[RPA@r²SCAN] tetragonal ZnCdS2 in P4/mmm (remark: doubtful: the cell and its end members may not have kept one structure): energy of mixing ΔE_mix (reference states: CdS and ZnS, both in space group Fm-3m) = 50.27 meV/atom